| Compound | Space group | Case | Method | Remark | Result | experimental value |
|---|---|---|---|---|---|---|
| 4Hb-TaS2 | P63/mmc | - | MGGAC | - | DOS within ~0.4 eV of E_F 0.513 states/eV per atom | - |
| Ge2SnPbC2 | Imm2 | 1/1 superlattice | AM05 | doubtful: the cells may differ in a second way, such as a distortion that only some of them made, so their differences needn't come from the stated change | DOS within ~0.4 eV of E_F 0.270 states/eV per atom | - |
| NbS2 | R3m | - | SG4 | - | DOS within ~0.4 eV of E_F 0.582 states/eV per atom | - |
| YFeC2 | Cc | - | HSE06 | - | DOS within ~0.4 eV of E_F 0.274 states/eV per atom | - |
| Sc6In2CN | P4/mmm | 2/2 superlattice | vdW-DF-cx | - | DOS within ~0.4 eV of E_F 0.375 states/eV per atom | - |
| Bi4Se2S | R-3m | - | LDA | - | DOS within ~0.4 eV of E_F 0.166 states/eV per atom | - |
| Li4Ni | I4/mmm | - | PBEsol | doubtful: the average over energy may be far from the value at the Fermi level itself, and can even change the other way | DOS within ~0.4 eV of E_F 0.685 states/eV per atom | - |
| YHf2C3 | P-3m1 | - | r2SCAN | - | DOS within ~0.4 eV of E_F 0.321 states/eV per atom | - |
| La2ZnCdSi2 | Imm2 | 1/1 superlattice | r2SCAN | - | DOS within ~0.4 eV of E_F 0.577 states/eV per atom | - |
| La4GePTe2 | Cmmm | - | MS-B86bl | - | DOS within ~0.4 eV of E_F 0.355 states/eV per atom | - |
| hcp Au | - | - | HSE06 | - | DOS within ~0.4 eV of E_F 0.245 states/eV per atom; Voigt–Reuss–Hill shear modulus 29.08 GPa; VRH-averaged elastic modulus E 81.84 GPa; c11 193.2 GPa; c12 138.0 GPa; c13 113.5 GPa | Au (fcc, Fm-3m): shear modulus 27 GPa, Young's modulus 78 GPa |
| RuSi2 | P4/mmm | - | r2SCAN | - | DOS within ~0.4 eV of E_F 0.285 states/eV per atom | - |
| HfBi2 | P4/nmm | - | vdW-DF-cx | - | DOS within ~0.4 eV of E_F 0.396 states/eV per atom | - |
| Nb2Ru4TiAl | P4/mmm | 1/1 superlattice | revTPSS | doubtful: the average over energy may be far from the value at the Fermi level itself, and can even change the other way | DOS within ~0.4 eV of E_F 0.665 states/eV per atom | - |
| TaRhCuPt3 | R3m | - | OFR2 | - | DOS within ~0.4 eV of E_F 0.774 states/eV per atom | - |
| Hf3Zr3MnInBi | P-6 | 1/1 superlattice | LDA | - | DOS within ~0.4 eV of E_F 0.996 states/eV per atom | - |